[HISS + transition-state theory with r2SCAN prefactors] vacant O site in amorphous In–Ga–Zn oxide (In:Ga:Zn = 1:4:1), 174-atom supercell, sample 2 (remark: a learned potential made the glass; not checked against measurements): common logarithm of the defect's diffusion coefficient in cm² s⁻¹, charge state +2, 100 °C = -22.8, common logarithm of the defect's diffusion coefficient in cm² s⁻¹, charge state +2, 200 °C = -18.4, common logarithm of the defect's diffusion coefficient in cm² s⁻¹, charge state +2, 300 °C = -15.4, common logarithm of the defect's diffusion coefficient in cm² s⁻¹, charge state +2, 400 °C = -13.3
[HSE06 (relaxed in HSE06) + transition-state theory with r2SCAN prefactors] a-In-Hf-Zn-O (In:Hf:Zn = 3:1:2) containing an H_i defect, averaged across samples (remark: a learned potential made the glass; the activation energy is too high, to judge by measurements on In-Ga-Zn oxides): lg(D / cm² s⁻¹) at 100 °C, Fermi level at E_C, with trapping at charge -1 = -18.6, lg(D / cm² s⁻¹) at 200 °C, Fermi level at E_C, with trapping at charge -1 = -15.0, lg(D / cm² s⁻¹) at 300 °C, Fermi level at E_C, with trapping at charge -1 = -12.7, lg(D / cm² s⁻¹) at 400 °C, Fermi level at E_C, with trapping at charge -1 = -11.0
[HSE06 (relaxed in HSE06) + transition-state theory with r2SCAN prefactors] interstitial H in amorphous In-W-Zn oxide (In:W:Zn = 3:1:2), mean over samples (remark: a learned potential made the glass; the activation energy is too high, to judge by measurements on In-Ga-Zn oxides): lg(D / cm² s⁻¹) at 100 °C, Fermi level at E_C, with trapping at charge -1 = -22.2, lg(D / cm² s⁻¹) at 200 °C, Fermi level at E_C, with trapping at charge -1 = -17.8, lg(D / cm² s⁻¹) at 300 °C, Fermi level at E_C, with trapping at charge -1 = -14.9, lg(D / cm² s⁻¹) at 400 °C, Fermi level at E_C, with trapping at charge -1 = -12.8
[DD-PBE0 + transition-state theory with r2SCAN prefactors] interstitial H in amorphous In-Al-Zn oxide (In:Al:Zn = 3:1:2), mean over samples (remark: a learned potential made the glass; the activation energy is too high, to judge by measurements on In-Ga-Zn oxides): lg(D / cm² s⁻¹) at 100 °C, Fermi level at E_C, with trapping at charge -1 = -18.6, lg(D / cm² s⁻¹) at 200 °C, Fermi level at E_C, with trapping at charge -1 = -15.0, lg(D / cm² s⁻¹) at 300 °C, Fermi level at E_C, with trapping at charge -1 = -12.6, lg(D / cm² s⁻¹) at 400 °C, Fermi level at E_C, with trapping at charge -1 = -11.0
[HSE06 (relaxed in HSE06) + transition-state theory with r2SCAN prefactors] interstitial H in amorphous In2O3 (in cells of 150 atoms), averaged across samples (remark: a learned potential made the glass; the activation energy is too high, to judge by measurements on In-Ga-Zn oxides): lg(D / cm² s⁻¹) at 100 °C, Fermi level at E_C, with trapping at charge -1 = -18.3, lg(D / cm² s⁻¹) at 200 °C, Fermi level at E_C, with trapping at charge -1 = -14.7, lg(D / cm² s⁻¹) at 300 °C, Fermi level at E_C, with trapping at charge -1 = -12.3, lg(D / cm² s⁻¹) at 400 °C, Fermi level at E_C, with trapping at charge -1 = -10.7
[HISS + transition-state theory with r2SCAN prefactors] O vacancy in amorphous Ga–Zn–O with a cation ratio Ga:Zn of 1:5, 150-atom supercell, sample 6 (remark: a learned potential made the glass; not checked against measurements; corrected for the glass's own relaxation): common logarithm of the defect's diffusion coefficient in cm² s⁻¹, charge state +2, 100 °C = -22.5, common logarithm of the defect's diffusion coefficient in cm² s⁻¹, charge state +2, 200 °C = -17.5, common logarithm of the defect's diffusion coefficient in cm² s⁻¹, charge state +2, 300 °C = -14.3, common logarithm of the defect's diffusion coefficient in cm² s⁻¹, charge state +2, 400 °C = -12.0
[HISS + transition-state theory with r2SCAN prefactors] a-In-Ga-Zn-O (In:Ga:Zn = 2:3:1) containing an H_i defect, 174-atom supercell, sample 6 (remark: a learned potential made the glass; the activation energy is too high, to judge by measurements): lg(D / cm² s⁻¹) at 100 °C, Fermi level at E_C, with trapping at charge -1 = -23.2, lg(D / cm² s⁻¹) at 200 °C, Fermi level at E_C, with trapping at charge -1 = -18.7, lg(D / cm² s⁻¹) at 300 °C, Fermi level at E_C, with trapping at charge -1 = -15.7, lg(D / cm² s⁻¹) at 400 °C, Fermi level at E_C, with trapping at charge -1 = -13.6
[HSE06 + transition-state theory with r2SCAN prefactors] a-In-Ga-Zn-O (In:Ga:Zn = 3:2:1) containing an H_i defect, averaged across samples (remark: a learned potential made the glass; the activation energy is too high, to judge by measurements): lg(D / cm² s⁻¹) at 100 °C, Fermi level at E_C, with trapping at charge -1 = -17.0